Simulation summary

[r2SCAN ΔSCF on HSE06 geometries] HfO₂ layer on the (0001) surface of GaN, Hf atom (bonded to 4 O at 1.96 to 2.18 Å and 2 N at 2.29 to 2.53 Å; 1.0 Å into the amorphous HfO2 from the interface at the N face (000-1) of GaN) in a stack (remark: atoms' shifts narrowly missed their lab check; one small model of the interface; the frozen core made Hf's shifts 21% too large in test molecules): Hf 4f XPS peak shift towards higher binding energy from the average position inside the amorphous HfO₂ = 0.11 eV
[HSE06] cadmium telluride, Au_Cd center (remark: spin-orbit coupling matters here, and is left out; less sure for a partly filled d or f shell): acceptor ionization energy (0/−1) = 0.38 eV, E_c − ε(0/−1) = 1.19 eV; vs measured: CdTe (F-43m): defect level above the valence band = 263 meV (for Au, acceptor on Cd site, 1s3/2 ground state)